Computed values

| Compound | Symmetry | Case | Method | Remark | Formation energy [eV/atom] | measured |
|---|---|---|---|---|---|---|
| Al2GaInAg4S8 | Amm2 | - | HSE06 | - | -0.71 | - |
| CdMgSi2As4 | Ama2 | - | PBEsol | - | -0.09 | - |
| Mg2PbS3 | P3m1 | - | MS0 | - | -1.13 | - |
| Mo4W2Nb | I4mm | - | PET-OMat-S (machine-learned potential) | - | -0.04 | - |
| Zn2Pt2Sc | P4/mmm | - | optPBE-vdW | - | -0.71 | - |
| Rh3W | P6_3/mmc | - | PET-MAD-S 1.6 (machine-learned potential) | - | -0.29 | - |
| triclinic WO3 | - | - | PBEsol | - | -2.21 | formation enthalpy -843 kJ/mol (triclinic) |
| Cu6Pd2Pt | C2/m | - | PBEsol | - | -0.10 | - |
| Ca2Cs2H2Cl3F | Cmcm | - | LDA | doubtful: it includes the strain energy of another functional's geometry | -2.01 | - |
| AlGa7As2Sb6 | Pm | - | LDA | - | -0.18 | - |
| WHf4Se6Te4 | P3m1 | - | HSE06 | doubtful: it includes the strain energy of another functional's geometry | -1.03 | - |
| In2Ni3Co | Cm | - | HSE06 | doubtful: it includes the strain energy of another functional's geometry | -0.01 | - |
| Sc4Ir3Pd | Cmmm | - | PBEsol | - | -0.99 | - |
| LaAg3Sb2 | P-3m1 | - | SevenNet-0 (machine-learned potential) | - | -0.42 | - |
| SnRuLa3 | Pm-3m | - | SCAN | - | -0.57 | - |
| Ga2Sr2O5 | Immm | - | r²SCAN | - | -2.33 | - |
| AlPtCoZr | F-43m | - | MACE-MPA-0 (machine-learned potential) | - | -0.72 | - |
| Al2TaC2 | C2/c | - | PET-OMat-S (machine-learned potential) | - | 0.06 | - |
| La2Se2HF | P-6m2 | - | PET-MAD-S 1.6+D3(BJ) (machine-learned potential) | - | -2.58 | - |
| Ge2ZrSnO6 | Pm | - | MS1 | - | -1.96 | - |
| MnCu3 | Pm-3m | - | PBEsol | not the ground state | 0.17 | - |
| Sn2HgSeTe2 | I4/mmm | - | GAM | - | -0.10 | - |
| Y3MnAl3SiGe | P-6 | spins ferromagnetic | mBEEF | doubtful: it includes the strain energy of another functional's geometry | -0.65 | - |
| Cd2Pb3Se5 | R-3m | - | PBEsol | - | -0.51 | - |
| Pd5Ba6O15 | R32 | - | PBEsol | - | -1.63 | - |
| Y6C2N | C2/m | - | PBEsol | - | -0.64 | - |
| Li2Bi2ZrO4Se2 | I4/mmm | - | r2SCAN+rVV10 | doubtful: it includes the strain energy of another functional's geometry | -1.89 | - |
| Mo2Ti2HfN5 | R-3m | - | BEEF-vdW | - | -1.01 | - |
| Sn7HfB4N4 | Cm | - | HSE06 | doubtful: it includes the strain energy of another functional's geometry | 0.30 | - |
| In4AlSb3As2 | R3m | - | r²SCAN | - | -0.29 | - |
| As2Se5 | C2/m | - | TM | doubtful: it includes the strain energy of another functional's geometry | -0.03 | - |
| Sn7Ge7Si2 | P3m1 | - | SOGGA | - | 0.07 | - |